1. aqueous scission of the gallium–oxygen bond in Ga(OH)<sub>2</sub>(H<sub>2</sub>O)-OGa(OH)<sub>2</sub>(H<sub>2</sub>O) (a molecular model for Ga<sub>2</sub>O<sub>3</sub>) by HF in the presence of H<sub>3</sub>O⁺, extra explicit H2O: 3, etchant: 1 mol/L, preassociated, pathway: metal binds incoming ligand first: ωB97M-V/C-PCM//B3LYP-D4 (remark: this method missed its lab check; the metal has fewer neighbors than in many solids, so may react far more easily than its film; the metal may hold too few waters; ωB97M-V's barriers on metals are below measured ones; forms with a further bridge, which can be much lower, were left out) effective activation Gibbs energy at 25 °C (maximum rise above the lowest preceding minimum, reactants included) 60.8 kJ/mol, log10 of the pseudo-first-order Eyring rate constant per bond in s⁻¹ at 25 °C and 1 mol/L preassociated etchant 2.1
2. W(110)/m-HfO<sub>2</sub>(010)/W(110) stack with 5.6 extra O atoms per nm², W atom (bonded to 2 O at 2.08 to 2.09 Å and 9 W at 2.70 to 3.23 Å; bonded to the added O; in the electrode's outer plane) at interstitial O (1.5 Å into the monoclinic HfO2(010) from the electrode's outer plane) in a stack: r2SCAN ΔSCF (remark: atoms' shifts narrowly missed their lab check; one small model of the interface) W 4f7/2 XPS peak position in binding energy (E<sub>F</sub> = 0, calibrated to one measured peak) 31.35 eV, W 4f binding energy shift with respect to the average peak position within the electrode without the defect 0.26 eV
3. non-crystalline SiO<sub>2</sub> with 4.1 surface OH groups per square nanometer, reaction Ru(PhEt)(Et-chd) → Ru(PhEt)* + Et-chd (with further changes of bonds; Ru(PhEt)(Et-chd) = (1-ethyl-1,4-cyclohexadiene)(ethylbenzene)ruthenium), 1.45 nm² supercell, gas pressure 10 Pa: transition-state theory on optB88-vdW//r2SCAN+rVV10 (remark: r2SCAN+rVV10 missed its lab check on sticking probabilities; a higher saddle may lie on the way; a lower path may exist; one patch of a glass that a learned potential made; other bonds change too; the products lie above the transition state; the slab has a lower form) log10 of the reactive sticking probability at 250 °C -5.9
4. bcc tungsten, Hf<sub>W</sub> defect: PBEsol (remark: this method missed its lab check) defect relaxation volume 3.3 Å³, strain derivative of the formation energy under tensile biaxial strain in the (110) plane -79 meV/%, slope of defect formation energy vs. axial tensile strain, uniaxial stress in the [100] direction -30 meV/%
5. amorphous Ga-Zn oxide (Ga:Zn = 1:5), Zn atom (bonded to 4 O at 1.94 to 2.07 Å), defect-free, quenched sample 1: r2SCAN with semicore states (remark: such values missed their lab check; a learned potential made the glass) nuclear quadrupole coupling constant C_Q of ⁶⁷Zn -17.9 MHz
6. amorphous InZnO_x (In/Zn = 1/1), O atom (bonded to 3 In and 1 Zn at 2.00 to 2.39 Å), defect-free, melt-quenched sample 1: r2SCAN with semicore states (remark: such values missed their lab check; a learned potential made the glass) nuclear quadrupole coupling constant C_Q of ¹⁷O 2.35 MHz
7. an adlayer of CH3CH(CH2)CH3 on Al-terminated γ-TiAl(110), 1.37 nm² cell: optB88-vdW//rev-vdW-DF2 (remark: not checked against measurements; the surface itself rearranges) average formation energy per adsorbate at a coverage of 1.5 nm⁻², relative to gas-phase CH<sub>4</sub> and H<sub>2</sub> 2.22 eV, average formation energy per adsorbate at a coverage of 2.2 nm⁻², relative to gas-phase CH<sub>4</sub> and H<sub>2</sub> 2.18 eV, average formation energy per adsorbate at a coverage of 2.9 nm⁻², relative to gas-phase CH<sub>4</sub> and H<sub>2</sub> 2.15 eV, average formation energy per adsorbate at a coverage of 3.7 nm⁻², relative to gas-phase CH<sub>4</sub> and H<sub>2</sub> 2.13 eV, average formation energy per adsorbate at a coverage of 4.4 nm⁻², relative to gas-phase CH<sub>4</sub> and H<sub>2</sub> 2.18 eV, average formation energy per adsorbate at a coverage of 5.1 nm⁻², relative to gas-phase CH<sub>4</sub> and H<sub>2</sub> 2.34 eV
8. gas-phase reaction [BiF3]2 → 2 BiF3: PBE0-D3(BJ) (remark: not checked against measurements) dissociation enthalpy (T = 298 K) 70.6 kJ/mol, entropy change of the reaction at 298 K and 1 bar 153 J/(mol K)
9. gaseous AlH(NEtMe)⁺, singlet, cation of: (ethylmethylamido)hydridoaluminium: ωB97X-D3(BJ) distance between the central Al atom and a coordinating H atom 1.546 Å, Al–N distance 1.722 Å, H–Al–N angle 165 °
10. the gas-phase dissociative electron attachment e⁻ + C2F3Br → CF2CBr⁻ + F, parent molecule: bromotrifluoroethylene: PBE0-D3(BJ)//ωB97X-D3(BJ) (remark: not checked against measurements) thermodynamic threshold (T = 0 K) 2.56 eV
11. diamond cubic silicon, nearest-neighbor Zn<sub>Si</sub>–Sb<sub>Si</sub> pair, charge 0, spin 1/2, about Cs symmetry, nucleus: Sb with 3 Si at 2.54 Å and 1 Zn at 2.57 Å, part of the defect, 3.91 Å from the atom with the most spin: HSE06 (remark: probably depends on the cell's size; the isotropic part lacks core polarization) principal component of the ¹²¹Sb hyperfine A tensor with the lowest absolute value -48.8 MHz, ¹²¹Sb principal hyperfine coupling constant of intermediate magnitude -61.5 MHz, ¹²¹Sb A-tensor eigenvalue with the largest absolute value -63.8 MHz
12. K adatom on free-standing 1L 1H-TaS<sub>2</sub> with one V_Ta point defect: r2SCAN+rVV10 on rev-vdW-DF2 geometries (remark: not checked against measurements; noisy, as this method makes the sheet falsely magnetic) ΔE‡ for passage through the sheet, relative to the landing site 2.11 eV, through-sheet diffusion barrier from the deepest site 2.37 eV